DFT results

* Al2Sc2YN5 (#8): DFT (r2SCAN) mean distance from Al to its 6 nearest neighbours 2.156 Å
* GaAlZnO4 (#74): DFT (r2SCAN) mean distance from Al to its 6 nearest neighbours 1.923 Å